DFT results

| Crystal | Space group | Method | Remark | Result |
|---|---|---|---|---|
| SrN3Br | P21/m, #11 | r2SCAN | doubtful | hole effective mass (harmonic mean over directions) 1.196 m₀ |
| B2NP | P3m1, #156 | PBEsol | - | C44 167.4 GPa; Hill-averaged Poisson ratio 0.166; Vickers hardness predicted by an empirical model 29.08 GPa; polycrystalline P-wave velocity 12.30 km s⁻¹; speed of sound (shear waves, polycrystal) 7.781 km s⁻¹; elastic Debye temperature θ_D 1239 K |
| Ga4N3P | P3m1, #156 | r2SCAN | - | cell parameter a 3.336 Å; unit-cell edge length c 11.06 Å; mass per unit volume 5.483 g/cm³; average nearest-neighbor distance 1.994 Å |
| In2SbAs | P-4m2, #115 | PET-MAD-S 1.6+D3(BJ) (machine-learned potential) | - | average lattice thermal conductivity at 300 K 12.61 W/mK; in-plane (⊥ c) lattice thermal conductivity at 300 K 12.83 W/mK; κ_L along the c axis at 300 K 12.16 W/mK; κ_l,avg (300 K, no isotope scattering) 12.65 W/mK |
| InAl2P2N | I-4m2, #119 | PBEsol | - | incompressibility 98 GPa |
| ZnHfO3 | R3c, #161 | LDA | - | average high-frequency dielectric constant 4.727; long-wavelength index of refraction (isotropic average) 2.174; birefringence n_∥ − n_⊥ relative to the optic axis -0.033 |
| MnFeO3 | R3, #146 | r2SCAN | without LO-TO splitting | maximum zone-center phonon frequency (no LO-TO splitting) 585 cm^-1 |
| Ba2LaO3F | P4/nmm, #129 | r2SCAN | - | E_form -3.3 eV atom⁻¹ |